First-principles data

crystal  symmetry  case  functional  remark  result
F interstitial in amorphous Ga2O3  -  Fermi level at the conduction band edge, relative to ½F2  HSE06 (relaxed in HSE06)  a learned potential made the glass; not checked against measurements  standard deviation over sites of the formation energy (charge -1) 0.28 eV
InAlP2  P-4m2  Be on In's site, with the pure elements as reservoirs  rev-vdW-DF2 with HSE06 band edges  not checked against measurements  formation energy with Fermi level in mid gap -0.21 eV; most stable charge with Fermi level in mid gap -1 e
Mo(N(CH3)2)4 adsorbed on Si-terminated tetragonal MoSi2(112) precovered with 4.8 CH3 per nm²  -  slab cell with a surface area of 1.65 nm²  r2SCAN+rVV10//rev-vdW-DF2  the same calculation in rev-vdW-DF2 missed its lab check on clean surfaces; an adsorbed state may be short-lived; it binds differently on the clean surface  change in adsorption energy from the clean surface (positive if weaker) 2.55 eV
transition state for conversion of SiHCl2NH2 and NH3 into SiHCl(NH2)2 and HCl by homogeneous vapor-phase protonolysis  -  singlet-state reaction  ωB97X-D3(BJ)  -  H-Cl distance (forming bond) 1.66 Å; H-Cl Mayer bond order (forming bond) 0.48
amorphous In-Ga oxide (In:Ga = 1:1)  -  O atom (bonded to 1 In and 2 Ga at 1.84 to 2.18 Å), defect-free, quenched sample 6  HSE06 on r2SCAN geometries  such values missed their lab check; a learned potential made the glass  quadrupole coupling C_Q of ¹⁷O 4.26 MHz
bare NiSi(010), in the setting Pnma, whose b is the shortest axis  -  surface Si atom (bonded to 4 Ni and Si, and to F of the adsorbate; 0.1 Å above the adsorbate-free surface's top heavy atom; one of 2 alike) beside reacted TaF5 (split into F4Ta (on Si) and F (on Si)), coverage 0.89 per nm²  r2SCAN+rVV10  the thin slab distorts; the surface is metastable, as it has a lower form; other products may be lower  shortest bond length Si-Ni 2.26 Å; longest bond length Si-Ni 2.43 Å; bond length Si-Si 2.48 Å; bond length Si-F (to the adsorbate) 1.62 Å
monoclinic HfO2  P21/c  Sc on Hf's site next to Si on Hf's site, charge 0, spin 1/2, about C1 symmetry, nucleus: Si with 5 O at 1.67 to 1.84 Å, part of the defect, 1.73 Å from the atom with the most spin  DD-PBE0 on HSE06 geometries  a lower, rearranged state exists  net spin on the atom (in its Voronoi cell) -0.004 electrons
solid Bi(C3HF6O)3(py)2 (C3HF6O has SMILES [O-]C(C(F)(F)F)C(F)(F)F)  -  molecular crystal, P32, Z = 3 (primitive cell)  rev-vdW-DF2  -  density 2.172 g/cm³; lattice constant a 13.950 Å; lattice constant c 11.819 Å; lowest optical phonon wavenumber at Γ 13 cm-1